DFT results

Q: What does harmonic transition-state theory on RPBE//rev-vdW-DF2 give for the reaction Ru(Me-amd)2(CO)2* → Ru(Me-amd)2(CO)* + CO* on Al-terminated RuAl(100) precovered with 1.9 CH3CH(CH2)CH3 per nm² (1.61 nm² cell, Me-amd: N,N'-dimethylacetamidinate) (remark: the saddle has no imaginary mode on a rigid slab; DFT didn't follow the whole path; may be too fast, as any rise to the separated fragments isn't counted; the reactant is unbound in this method, so this means little)?
A: The log10 of the forward rate constant in s⁻¹ (200 °C) is 4.0, the log10 of the forward rate constant in s⁻¹ (300 °C) is 5.3 and the log10 of the forward rate constant in s⁻¹ (400 °C) is 6.2.

Q: What does harmonic transition-state theory on r2SCAN+rVV10//rev-vdW-DF2 give for the reaction ZrBr4* + Si* → ZrBr3* + SiBr* on Si-terminated ZrSi2(021) (axes c < a < b) (remark: the same calculation in rev-vdW-DF2 missed its lab check on barriers; the saddle has no imaginary mode on a rigid slab)?
A: The log10 of the forward rate constant in s⁻¹ (200 °C, per site at unit coverages) is 8.9, the log10 of the forward rate constant in s⁻¹ (300 °C, per site at unit coverages) is 9.6, the log10 of the forward rate constant in s⁻¹ (400 °C, per site at unit coverages) is 10.0 and the log10 of the backward rate constant in s⁻¹ (300 °C, per site at unit coverages) is 5.4.